Computed values

InGaZnO₄ in the amorphous phase, Zn atom (neighbours O at 1.97, 2.00, 2.05 and 2.11 Å; nearest metal In at 2.98 Å; 1.86 Å from the defect) at an O vacancy (charge +2; the missing O was bonded to 1 In, 1 Ga and 2 Zn; nearest metals Zn at 1.9 Å, Ga at 2.4 Å, Zn at 2.5 Å, In at 2.6 Å and Ga at 3.4 Å) by LAK ΔSCF on r2SCAN geometries (remark: not checked against measurements; a learned potential made the glass; includes a lasting rearrangement of the glass; without the cell's charged background, about 0.2 eV higher per unit of positive charge) => core-level Zn 2p binding-energy shift (relative to its element's mean in the defect-free film) 0.57 eV